Calculated properties

[r2SCAN] UO2Cl2 (space group Pnma, #62): constant-volume specific heat capacity at 298 K = 0.311 kJ/(kg K)
[r2SCAN] FeSbSe (space group P2_1/c, #14): constant-volume specific heat capacity at 298 K = 0.268 kJ/(kg K)
[r2SCAN] NaLaTiO4 (space group P4/nmm, #129): constant-volume specific heat capacity at 298 K = 0.516 kJ/(kg K)
[r2SCAN] monoclinic CsHSO4: constant-volume specific heat capacity at 298 K = 0.465 kJ/(kg K)
[r2SCAN] Cd2BeO3 (space group Cmc2_1, #36): constant-volume specific heat capacity at 298 K = 0.400 kJ/(kg K)
[r2SCAN+rVV10] Ta3SBr7 (space group Cm): constant-volume specific heat capacity at 298 K = 0.228 kJ/(kg K)
[r2SCAN] LaPO4 (space group P21/c): constant-volume specific heat capacity at 298 K = 0.434 kJ/(kg K)
[r2SCAN+rVV10] K4BeAs2 (space group R-3m): constant-volume specific heat capacity at 298 K = 0.516 kJ/(kg K)
[r2SCAN] K2Al(SO4)F3 (space group Pbcn): constant-volume specific heat capacity at 298 K = 0.774 kJ/(kg K)
[r2SCAN+rVV10] PdSO3 (space group P2_1/m, #11): constant-volume specific heat capacity at 298 K = 0.457 kJ/(kg K)
[r2SCAN] Sr3MgGeN4 (space group Pnna, #52): constant-volume specific heat capacity at 298 K = 0.439 kJ/(kg K)
[r2SCAN+rVV10] RbPbPS4 (space group P212121): constant-volume specific heat capacity at 298 K = 0.344 kJ/(kg K)